First-principles data

With PBEsol+D3(BJ), we obtain for rhombohedral MgAgCl3 (R-3, #148) (+3% isotropic strain within the (0001) plane) a mean in-plane stress (negative in compression) of 2.361 GPa.
Calculations on orthorhombic GeAsSe (Pnna, #52) (+3% (001) biaxial strain, out-of-plane dimension fixed) with r2SCAN+D3(BJ) yield a mean in-plane stress (negative in compression) of 2.861 GPa.
With r2SCAN, we obtain for orthorhombic Sc6AlN7 (Immm, #71) (+1.6% (001) biaxial strain, out-of-plane dimension fixed) a mean in-plane stress (negative in compression) of 8.206 GPa.
With r2SCAN, we obtain for VFeF6 (R-3) (+2% biaxial strain in the (0001) plane) (remark: doubtful) a mean in-plane stress (negative in compression) of 0.563 GPa.
Calculations on orthorhombic Sb2O5 (Fdd2, #43) (+1% isotropic strain within the (001) plane) with PBEsol (remark: doubtful: two programs disagree under PBEsol) yield a mean in-plane stress (negative in compression) of 0.862 GPa.
With PBEsol, we obtain for monoclinic IrSnTe (P2_1/c, #14) (-4.5% (001) biaxial strain, out-of-plane dimension fixed) a mean in-plane stress (negative in compression) of -17.43 GPa.
With HSE06, we obtain for 3R-LaCuO2 (+2.4% isotropic strain within the (0001) plane) (remark: doubtful) a mean in-plane stress (negative in compression) of 4.045 GPa.
With LDA, we obtain for trigonal SnSeTe (P-3m1, #164) (+3% isotropic strain within the (0001) plane) a mean in-plane stress (negative in compression) of 1.069 GPa.